PET-MAD-S 1.6 (machine-learned potential) run on intermetallic Sr2Zn3Ga5 (space group P-4m2), neutral H_i center, relative to the pure elements, supercell of 30 atoms finished: ΔEf = -0.02 eV